DFT results

TM gives a neutral Hf vacancy in MgHf2C [P63/mmc] (32-atom cell, from the pure elements) (remark: doubtful: it includes the strain energy of another functional's geometry) an E_f of 4.8 eV.
GAM predicts that the neutral arsenic vacancy (7-fold site) in SrCaZn2As3 [P-1, no. 2] (28-atom cell, from the pure elements) (remark: doubtful: it includes the strain energy of another functional's geometry) has an E_f of 2.0 eV.
r2SCAN+D3(BJ) gives the neutral indium vacancy (site 4 of 6) in In6PAs2Sb3 [Cm, no. 8] (24-atom cell, from the pure elements) (remark: doubtful) an E_f of 3.4 eV.
DFT-PBEsol predicts that a neutral O interstitial in La2YLuO6 [R3] (30-atom cell, from the pure elements) has an E_f of 0.3 eV.
DFT-PBEsol gives a neutral Au vacancy (next to 9 Au and 3 In) in Au2Ag2In [R3m] (35-atom cell, from the pure elements) an E_f of 0.4 eV.
DFT-HSE06 predicts that the neutral lanthanum vacancy (site 4 of 4) in MgLa9Sn2 [P4/mmm, no. 123] (24-atom cell, from the pure elements) (remark: doubtful: it includes the strain energy of another functional's geometry) has an E_f of 1.2 eV.
rSCAN gives neutral antisite aluminum on the boron sublattice in AlB4N5 [I-4, no. 82] (30-atom cell, from the pure elements) (remark: doubtful: it includes the strain energy of another functional's geometry) an E_f of 1.2 eV.
r2SCAN+rVV10 gives neutral antisite sulfur on the tellurium sublattice (site 2 of 3) in WMo3S2Te6 [Pmm2, no. 25] (24-atom cell, from the pure elements) an E_f of -0.9 eV.